When a neutral Sc-on-Ba antisite (site 2 of 2) in Ba3ScFe2O9 (P-3m1) (30-atom cell, from the pure elements) is calculated with r2SCAN+rVV10, the E_f is -1.5 eV.
We ran HSE06 hybrid DFT on Ir1 Ni5(010) surface (Amm2) (d_slab = 6.4 Å) (remark: doubtful: it includes the strain energy of another functional's geometry) and found that its surface energy σ is 1.9 J/m2.
We ran OFR2 on a Mn dopant on a Rh site (MnRh) in O4 Rh1 Ta1 (P2/c) (on 1 of 4 sublattice sites) (remark: doubtful: it includes the strain energy of another functional's geometry) and found that its energy of substitution is -2.4 eV.
When Lu4 S1 Se3 (Pm-3m) is calculated with r2SCAN meta-GGA, the cell parameter a is 5.548 Å.
When an Y dopant on a La site (YLa) in La2 O5 Zr1 (Cmcm) (on 1 of 8 sublattice sites) is calculated with HISS, the theoretical largest eigenvalue gap in the neighborhood of the Fermi level is 5.862 eV and the theoretical HOMO-LUMO gap is 5.862 eV.
When a neutral Mn-on-Cr antisite defect (MnCr) in a sheet of Cr2 Mn1 O8 (33-atom supercell) is calculated with r2SCAN meta-GGA, the total spin magnetic moment of the cell is 10 μB and the maximum local spin moment is 2.600 μB.
We ran r2SCAN meta-GGA on the (110) surface of HfTi4C2N3 (I4mm) (4.3 Å film) and found that its surface energy σ is 1.7 J/m2.
We ran HISS on In5P2Sb3 (Immm) and found that its theoretical electronic band gap is 0.0 eV.
We ran PBEsol+D3(BJ) on Al1 Au1(101) surface (I4/mcm) (d_slab = 10.5 Å) (remark: doubtful: it includes the strain energy of another functional's geometry) and found that its surface energy σ is 1.5 J/m2.
We ran DFT (PBEsol) on Cr1 Ra1 S2 (P4/nmm) and found that its volume per atom is 24 Å3/atom.
We ran HSE06 hybrid DFT on Ge3SiC (Cm) (remark: doubtful) and found that its theoretical electronic band gap is 0.3 eV.
When Sc5SbTe4 (I4/m) is calculated with r2SCAN+rVV10 (remark: doubtful: it includes the strain energy of another functional's geometry), the heat of formation is -1.3 eV/atom.
When Ca1 In4 Zn1(110) surface (Cmcm) (d_slab = 13.0 Å) is calculated with MACE-MPA-0 (machine-learned potential), the surface energy σ is 0.5 J/m2.
We ran r2SCAN meta-GGA on a neutral P-on-In antisite defect (PIn) (site 1 of 7) in As4 In7 N2 P1 (Imm2) (28 atoms per supercell, pure elements as reference) and found that its E_f is 0.7 eV.
When Ag1 Ca2 Ni3 Sb4 (P-4m2) is calculated with OFR2, the density of electronic states g(E) within roughly 0.4 eV on either side of the Fermi level is 0.485 states/eV per atom.
When a Mn dopant on a Mo site (MnMo) (site 6 of 7) in Mo13 Nb3 (Amm2) (on 1 of 26 sublattice sites) is calculated with OFR2 (remark: doubtful: it includes the strain energy of another functional's geometry), the energy of substitution is 0.6 eV.
We ran WC on a thin film exposing the (110) face of Au2 Zr1 (thickness ~10 Å, Cd replacing the outermost Au atoms) and found that its electron work function is 4.2 eV.
We ran DFT-LDA on a Hf dopant on a Sc site (HfSc) in C1 Mg1 Sc1 Y2 (P4/mmm) (on 1 of 6 sublattice sites) and found that its density of electronic states g(E) within roughly 0.4 eV on either side of the Fermi level is 0.893 states/eV per atom.
When Ni2 Sb1 Sc1(10-10) surface (P6_3/mmc) (d_slab = 7.2 Å) is calculated with DFT-LDA, the density of electronic states g(E) within roughly 0.2 eV on either side of the Fermi level is 0.714 states/eV per atom.
We ran r2SCAN meta-GGA on a Ba dopant on a Rb site (BaRb) in F6 Rb2 Rh1 (P-3m1) (on 1 of 6 sublattice sites) and found that its theoretical largest eigenvalue gap in the neighborhood of the Fermi level is 2.299 eV and its theoretical HOMO-LUMO gap is 0.000 eV.
We ran HSEsol on a neutral Bi-on-Fe antisite defect (BiFe) in Ba3 Bi1 Fe2 O9 (P-3m1) (30-atom supercell) and found that its total spin magnetic moment of the cell is 13.06 μB and its maximum local spin moment is 4.087 μB.
We ran MACE-MPA-0 (machine-learned potential) on neutral interstitial H (H_{i}) in Al1 Ir1 V6 (Pm-3) (32 atoms per supercell, pure elements as reference) and found that its E_f is -0.4 eV.
We ran DFT (PBEsol) on an O dopant on a N site (ON) (site 1 of 2) in Al1 N3 Zr4 (P6_3/mmc) (on 1 of 18 sublattice sites) and found that its energy of substitution is -1.3 eV.
When Cu1 Ta1 Zn2 (Cmmm) is calculated with DFT (PBEsol), the density of electronic states g(E) within roughly 0.4 eV on either side of the Fermi level is 0.374 states/eV per atom, the Voigt–Reuss–Hill shear modulus is 67.55 GPa, the Hill-averaged Young's modulus is 177.0 GPa, the Poisson's ratio (Hill) is 0.310, the polycrystalline P-wave velocity is 4.680 km/s and the polycrystalline shear wave velocity is 2.454 km/s.